First-principles data

1. V5Ru6Ir (space group Immm): DFT (r2SCAN) ρλ product along the least favorable axis 25.5 ×10⁻¹⁶ Ω m²
2. Ag6Zn2Ga3 (space group R-3m): DFT (r2SCAN) ρλ product along the least favorable axis 12.1 ×10⁻¹⁶ Ω m²
3. calcium lanthanum germanide (CaLaGe<sub>2</sub>) (space group Amm2, no. 38): DFT (r2SCAN) ρλ product along the least favorable axis 36.0 ×10⁻¹⁶ Ω m²
4. TcRh<sub>6</sub>Sn intermetallic (space group P4/mmm, no. 123): DFT (r2SCAN) ρλ product along the least favorable axis 18.5 ×10⁻¹⁶ Ω m²
5. strontium palladium arsenide (Sr<sub>2</sub>Pd<sub>6</sub>As<sub>5</sub>) (space group I4/mmm, no. 139): DFT (r2SCAN) ρλ product along the least favorable axis 19.3 ×10⁻¹⁶ Ω m²
6. MgZr<sub>2</sub>Al intermetallic (space group P4/mmm, no. 123): DFT (r2SCAN) ρλ product along the least favorable axis 18.0 ×10⁻¹⁶ Ω m²
7. CN<sub>2</sub>Ti<sub>3</sub> (space group Immm, no. 71): DFT (r2SCAN) ρλ product along the least favorable axis 10.2 ×10⁻¹⁶ Ω m²
8. AsSSn<sub>3</sub>Te (space group P2<sub>1</sub>/m, no. 11): r2SCAN+rVV10 ρλ product along the least favorable axis 586 ×10⁻¹⁶ Ω m²
9. CaScPd<sub>2</sub>Ga<sub>2</sub> intermetallic (space group P-3m1, no. 164): DFT (r2SCAN) ρλ product along the least favorable axis 17.8 ×10⁻¹⁶ Ω m²
10. ordered In<sub>1.5</sub>Ga<sub>0.5</sub>Bi (space group Pmc2<sub>1</sub>, no. 26): r2SCAN+rVV10 ρλ product along the least favorable axis 21.0 ×10⁻¹⁶ Ω m²
11. gadolinium cobalt phosphide (Gd<sub>2</sub>Co<sub>12</sub>P<sub>7</sub>) (space group P-6, no. 174): DFT (r2SCAN) ρλ product along the least favorable axis 51.5 ×10⁻¹⁶ Ω m², spin polarization of the current 68 %
12. Hf<sub>3</sub>Zn<sub>7</sub>Al<sub>2</sub> intermetallic (space group R-3m, no. 166): DFT (r2SCAN) ρλ product along the least favorable axis 28.0 ×10⁻¹⁶ Ω m², spin polarization of the current 2 %
13. MgTaNi<sub>2</sub> intermetallic (space group P4/mmm, no. 123): DFT (r2SCAN) ρλ product along the least favorable axis 15.1 ×10⁻¹⁶ Ω m²
14. CaZrAs2 (space group R3m): DFT (r2SCAN) ρλ product along the least favorable axis 61.0 ×10⁻¹⁶ Ω m²
15. rhodium manganese silicide (Rh<sub>2</sub>MnSi) (space group P4/mmm, no. 123): DFT (r2SCAN) ρλ product along the least favorable axis 29.0 ×10⁻¹⁶ Ω m², spin polarization of the current 81 %
16. lithium praseodymium germanide (Li<sub>8</sub>Pr<sub>7</sub>Ge<sub>10</sub>) (space group Cmmm, no. 65): DFT (r2SCAN) ρλ product along the least favorable axis 160 ×10⁻¹⁶ Ω m²